Crystal; Space group; Case; Method; Remark; Result
gas-phase dissociation Mg(OH)(hfac) → Mg(hfac) + OH; -; hfac: hexafluoroacetylacetonato; r²SCAN-D4//ωB97X-D3(BJ); not checked against measurements; bond strength (BDE, 0 K) 4.64 eV
2H-AlN; -; Ga(Al)-v(N) pair, net magnetization 1 μB (q = 0), 0 μB (q = -1), metastable geometry for q = 0; r2SCAN meta-GGA; "a lower electronic state was found; such energies were too low in their lab check"; "photon energy of vertical emission on electron capture at charge 0, if radiative 0.21 eV; vertical excitation energy from the defect level to the CBM, initial charge state -1 1.75 eV; vertical emission energy for radiative capture of a hole by the defect in charge state -1 3.15 eV; vertical photoionization energy for hole emission from charge state 0 4.70 eV"
elementary step MoO2I2* + B* ⟶ MoO2I* + BI* on B-precovered Mo(321) at 16.2 B per nm²; -; in-plane cell area 1.11 nm²; r²SCAN+rVV10//rev-vdW-DF2; "the same calculation in rev-vdW-DF2 missed its lab check on clean surfaces' barriers; the search may have missed a lower arrangement of the layer; the clean surface's value is doubtful"; ETS(covered) − ETS(clean), both relative to the gas phase 4.52 eV
homogeneous gas-phase protolytic reaction between In(OH)2Cl and H2O producing In(OH)3 and HCl; -; -; ωB97X-D3(BJ); -; "length of the reacting In–Cl bond in the first reactant 2.31 angstrom; Mayer bond index for the In-Cl bond that reacts in the first reactant 1.00; Hirshfeld charge of In in the first reactant 0.78 e; length of the reacting H–O bond in the second reactant 0.96 angstrom; Mayer bond order (MBO) of the reactive H–O bond in the second reactant 1.00"
diamond cubic Si; No. 227; Zn(Si)-Si(i) pair, μ_tot(q = +2) = 0 μB, μ_tot(q = +1) = 1 μB; DD-r²SCAN; it has rearranged away from the named sites; "E(+/2+) - E_VBM 0.26 eV; E_CBM - E(+/2+) 0.89 eV"
pre-reaction complex of the gas-phase protolysis HfI4 + (CH3)2NNH2 → Hf(CH3N(CH3)NH)I3 + HI; -; multiplicity = 1; PBE0-D3(BJ)//ωB97X-D3(BJ); not checked against measurements; ΔH(298 K) relative to separated reactants -100.6 kJ mol⁻¹
α-cristobalite SiO2(101) surface with 4.9 single silanol groups per nm²; -; "band of the Si-O stretch of OH bonded to Si (the lower in wavenumber of 2 such; one mode per cell) at the reacting site after the step O-H* + SiMe2(NMe2)2 → O-SiMe(NMe2)2* + CH4, in-plane cell area of 1.6 nm²"; DFT (PBEsol); "not checked against measurements; the product may have lower forms; rough, from few k-points"; per-cell infrared absorption intensity summed over x and y in the surface plane 64 km/mol
F⁻-induced cleavage of the Si-C bond of SiF3-CH2OH in water (cluster model of an as-deposited or plasma-treated low-k film); -; associative attack at 1 molar etchant, with 3 more water molecules included explicitly; PBE0-D3(BJ)/SMD//B3LYP-D4; this method missed its lab check; "reactant-complex free energy at 25 °C, referenced to the free reactants 26.7 kJ mol⁻¹; Gibbs free energy of the first intermediate (adduct) relative to the separated reactants at 25 °C -24.9 kJ mol⁻¹; Gibbs free energy change ΔG on going from the separated reactants to the second TS (Si–O bond formation) at 25 °C 2.5 kJ mol⁻¹; relative Gibbs energy of the adduct INT2 (25 °C, separated reactants as zero) -0.4 kJ mol⁻¹; Gibbs energy of the third transition state relative to the separated reactants (Si-C breaking and H transfer, 25 °C) 95.6 kJ mol⁻¹; product-complex free energy at 25 °C, referenced to the free reactants -128.4 kJ mol⁻¹"
clean (0001) face of Al2O3 in the alpha phase; -; Cl atom (bonded to Al of the surface) of intact adsorbed SnCl4, areal coverage of 0.73 per square nanometer; r²SCAN+rVV10; "partly dissociated, with a bond stretched by over 18%; at best metastable, as a reacted form is lower"; "adsorbate–substrate bond distance d(Cl–Al) 2.20 angstrom; z coordinate relative to the highest non-hydrogen atom of the slab without adsorbate 2.5 angstrom"
P21/c monoclinic phase of HfO2 with Mg dopants on 3.12% of cation sites and Nb co-dopants on 6.25%; -; fully relaxed, single Hf29Nb2MgO64 SQS; r2SCAN meta-GGA; not checked against measurements; "shortest pseudocubic lattice parameter 5.100 angstrom; bpc (apc ≤ bpc ≤ cpc) 5.168 angstrom; largest of the three pseudocubic cell lengths 5.289 angstrom"
amorphous In-Ga-Zn oxide (In:Ga:Zn = 5:1:3); -; "H atom (neighbours In at 1.84 Å (which has 4 O), In at 1.91 Å (5 O); nearest O at 2.52 and 2.77 Å) at an O vacancy with one H 2.4 Å away (charge 0; as H on metal; the missing O was bonded to 2 In, 1 Ga and 1 Zn; the metals nearest to the vacant site are In at 2.0 Å, In at 2.0 Å, In at 2.6 Å, In at 3.3 Å and Ga at 3.5 Å)"; HSE06 on r²SCAN geometries; "not checked against measurements; a learned potential made the glass; the structure isn't a minimum in HSE06; it may ionize in a larger cell; this form is never the stable one in HSE06"; "Fermi contact term of the ¹H hyperfine interaction 24.2 MHz; ¹H A-tensor principal value (smallest by absolute value) 22.6 MHz; intermediate-magnitude principal value of the ¹H hyperfine tensor 22.9 MHz; ¹H hyperfine coupling tensor principal component (largest in magnitude) 27.2 MHz"
a shorted capacitor of polar (Pca21) Hf0.5Zr0.5O2 (001) between O-ended IrO2(100) electrodes; -; 8 cation planes thick, ordered alloy, rutile IrO2 strained to fit the film, abrupt single-domain model, polarization counted from cubic fluorite, with 1 O added for each outermost cation at its top interface, polarized away from the top interface; LDA on r²SCAN+rVV10 geometries; "the same calculation in HSE06 missed its lab check; the film became distorted at an interface"; "electron barrier height for polarization directed away from the interface 3.31 eV; Φn (P pointing toward the interface) 1.42 eV; φBp at the interface where P points from the electrode into the film 0.69 eV; φBp at the interface where P points from the film into the electrode 2.59 eV"